Fe3As (P63/mmc) (spins 120° order) was studied in PBEsol, where its mean NN distance equals 2.490 angstrom. Within r2SCAN+rVV10, rhombohedral SnGeO3 (R-3) (+2% uniaxial strain along [11-20], other dimensions held) is found to have a mean NN distance of 1.942 angstrom, a smallest first-neighbour distance of oxygen of 1.891 angstrom and a first-shell O bond distance (max.) of 1.909 angstrom. Within HSE06+D3, monoclinic InAlCl6 (C2) (+1.5% uniaxial strain along [100], other dimensions held) is found to have a mean NN distance of 2.356 angstrom, a smallest first-neighbour distance of aluminum of 2.331 angstrom and a first-shell Al bond distance (max.) of 2.336 angstrom. monoclinic Pd2CrTe4 (C2/m) (spins up-down-up-down) was studied in PBEsol, where its mean NN distance equals 2.677 angstrom. Within r²SCAN, L12 Ni3Sn (Pm-3m) (+2.4% uniaxial strain along [001], other dimensions held) is found to have a mean NN distance of 2.610 angstrom, a smallest first-neighbour distance of tin of 2.610 angstrom and a first-shell Sn bond distance (max.) of 2.642 angstrom. Within r²SCAN, trigonal Hf2Ni4ZnGa (P-3m1) (+1.6% uniaxial strain along [1-100], other dimensions held) is found to have a mean NN distance of 2.497 angstrom, a smallest first-neighbour distance of gallium of 2.442 angstrom and a first-shell Ga bond distance (max.) of 2.460 angstrom. monoclinic HFeOSe (Pm) (-3% biaxial strain in the (010) plane, other dimensions held) was studied in r²SCAN, where its mean NN distance equals 1.613 angstrom, its smallest first-neighbour distance of iron equals 1.804 angstrom and its first-shell Fe bond distance (max.) equals 2.035 angstrom. Within r²SCAN, orthorhombic La2CuN3 (Immm) (+2.4% biaxial strain in the (100) plane, other dimensions held) is found to have a mean NN distance of 2.192 angstrom, a smallest first-neighbour distance of copper of 2.009 angstrom and a first-shell Cu bond distance (max.) of 2.012 angstrom.